Computed values

PET-OMat-S (machine-learned potential) run on ordered HgS0.5Se0.5 [Cm] finished: bulk elastic modulus = 45 GPa
PET-OMat-S+D3(BJ) (machine-learned potential) run on ordered WS1.5Se0.5 [P21/m] finished: E_form = -0.85 eV per atom
DFT-PBEsol run on BaSrMnWO6 [F-43m], at 12 GPa (remark: doubtful: the run may have ended in a false, metastable or unconverged electronic or spin state) finished: magnetic moment = 0.28 μB per atom
GW (G₀W₀@PBE) run on cubic CsSnBr3 [Pm-3m] finished: computed E_g (direct) = 0.963 eV
r2SCAN+D4 run on In2Al3P2As3 [R3m] finished: average volume per atom = 23.8 Å³/atom
DFT-PBEsol run on PbGeSi10 [Cm] finished: E_form = 0.12 eV per atom
WC run on CoNi2Al3 [P4/mmm], -1% biaxial strain in the (001) plane finished: electronic density of states near the Fermi level (within about 0.4 eV) = 0.506 states/eV per atom, largest local magnetic moment (spin contribution) = 0.001 Bohr magnetons
MACE-MPA-0 (machine-learned potential) run on TiTaCo6 [P4/mmm], under biaxial strain of +3% in the (100) plane finished: strain energy = 14.38 meV/atom, average of the two in-plane principal stresses (tension taken as positive) = 5.756 GPa
AM05 run on CdGa2O4 [I-4] (remark: without LO-TO splitting) finished: top zone-centre optical mode = 696 cm⁻¹
DFT-PBEsol run on CdInAlO4 [R3m] (remark: doubtful) finished: mean electronic dielectric constant ε_∞ = 4.644, long-wavelength refractive index n_∞ averaged over polarisation directions = 2.155
DFT-PBE run on CdZnSnO4 [Pmc21] finished: average volume per atom = 13.5 Å³/atom
DFT-PBEsol run on CdMnSeTe [R3m] (remark: not the ground state) finished: reciprocal of the direction-averaged inverse hole effective mass = 0.120 mₑ, largest local magnetic moment (spin contribution) = 4.239 Bohr magnetons